DFT results

| formula | system | method | remark | result |
|---|---|---|---|---|
| amorphous mixed oxide of indium, gallium and zinc in the atomic proportions 1:1:2 | Zn atom (bonded to 4 O; 3.58 Å from the defect) at an O vacancy holding one H (charge +1; as H on metal; the missing O was bonded to 1 In, 1 Ga and 2 Zn; nearest metals Zn at 1.6 Å, In at 2.0 Å, Ga at 2.5 Å, Zn at 3.1 Å and Zn at 3.3 Å) | LAK on r²SCAN geometries | such values missed their lab check; a learned potential made the glass; includes a lasting rearrangement of the glass | nuclear quadrupole coupling constant C_Q of ⁶⁷Zn 17.4 MHz |
| amorphous mixed oxide of indium, gallium and zinc in the atomic proportions 1:1:4 | Zn atom (bonded to 4 O at 1.95 to 2.08 Å), non-defective cell, melt-quench realization 1 | HSE06 on r²SCAN geometries | such values missed their lab check; a learned potential made the glass | nuclear quadrupole coupling constant C_Q of ⁶⁷Zn 20.0 MHz |
| a-InGaZnO4 model prepared by cooling at 270 K/ps | Zn atom (with a share of the trapped electrons; neighbours O at 2.02, 2.04 and 2.19 Å; nearest metal Ga at 2.64 Å; 1.73 Å from the defect) at an O vacancy (charge 0; the missing O was bonded to 1 In, 2 Ga and 1 Zn; nearest metals Ga at 1.5 Å, Zn at 1.7 Å, Ga at 2.4 Å, In at 2.5 Å and In at 3.5 Å) | LAK on r²SCAN geometries | such values missed their lab check; a learned potential made the glass | nuclear quadrupole coupling constant C_Q of ⁶⁷Zn 19.4 MHz; electric-field-gradient (EFG) asymmetry η 0.51 |
| amorphous mixed oxide of indium, gallium and zinc in the atomic proportions 1:3:6 | Zn atom (bonded to 4 O and 1 H; to 4 O without the defect; 1.96 Å from the defect) at interstitial H (charge -1; as H on metal; nearest metals Ga at 1.6 Å, Zn at 2.0 Å, Zn at 2.1 Å, Zn at 3.2 Å and Zn at 3.3 Å) | r2SCAN | such values missed their lab check; a learned potential made the glass; usually not the lowest form at this charge | nuclear quadrupole coupling constant C_Q of ⁶⁷Zn 20.9 MHz; electric-field-gradient (EFG) asymmetry η 0.09 |
| amorphous indium zinc oxide with an atomic In:Zn ratio of 1:3 | Zn atom (bonded to 4 O; 3.16 Å from the defect) at an O vacancy holding one H (charge +1; as H on metal; the missing O was bonded to 2 In and 2 Zn; nearest metals Zn at 1.8 Å, Zn at 2.3 Å, In at 2.5 Å, In at 2.6 Å and Zn at 2.8 Å) | HSE06 on r²SCAN geometries | such values missed their lab check; a learned potential made the glass | nuclear quadrupole coupling constant C_Q of ⁶⁷Zn 17.9 MHz |
| amorphous indium zinc oxide with an atomic In:Zn ratio of 2:1 | Zn atom (bonded to 4 O at 1.91 to 1.98 Å), non-defective cell, melt-quench realization 2 | r²SCAN with semicore states | such values missed their lab check; a learned potential made the glass | nuclear quadrupole coupling constant C_Q of ⁶⁷Zn 12.7 MHz |